- L12 Al₃Dy: DFT (r2SCAN) modulus of elasticity in shear 72 GPa, Young modulus 168 GPa
- Ti₂C in P4₂/mnm, no. 136: DFT (r2SCAN) modulus of elasticity in shear 115 GPa, Young modulus 288 GPa
- BaTe₃ in P4̄2₁m, no. 113: r2SCAN+rVV10 modulus of elasticity in shear 20 GPa, Young modulus 49 GPa
- ZrSc in P6̄m2, no. 187: DFT (r2SCAN) modulus of elasticity in shear 41 GPa, Young modulus 104 GPa
- In₃Pd₂Lu₃ in P6̄2m, no. 189: DFT (r2SCAN) modulus of elasticity in shear 37 GPa, Young modulus 98 GPa
- SrBi2Nb2O9 in Cmc21: DFT (r2SCAN) modulus of elasticity in shear 55 GPa, Young modulus 131 GPa
- PbSb2O6-type SrSb2O6 in P-31m: DFT (r2SCAN) modulus of elasticity in shear 50 GPa, Young modulus 130 GPa
- ZrBaN₂ in P4/nmm, no. 129: r2SCAN+rVV10 modulus of elasticity in shear 43 GPa, Young modulus 114 GPa
- Tl2ZrO3 in Pnma: DFT (r2SCAN) modulus of elasticity in shear 23 GPa, Young modulus 56 GPa
- B2 HfCo in Pm-3m: DFT (r2SCAN) modulus of elasticity in shear 85 GPa, Young modulus 216 GPa
- Sc5GeTe4 in I4/m: r2SCAN+rVV10 modulus of elasticity in shear 39 GPa, Young modulus 99 GPa
- TaAlO₄ in C2/m, no. 12: DFT (r2SCAN) modulus of elasticity in shear 88 GPa, Young modulus 229 GPa